First-principles data

With PET-OMat-S (machine-learned potential), we obtain for KNaBa2Br6 in R3 ((0001) plane strained biaxially by -0.75%) a cell volume per atom of 41.0 Å3/atom.

Calculations on SrMn2Sb2 in P-3m1 (+2% biaxial strain in the (0001) plane) with HISS (remark: not the ground state; doubtful: it relaxed to a cell whose proportions differ from the given one's by over 8%) yield a cell volume per atom of 30.6 Å3/atom.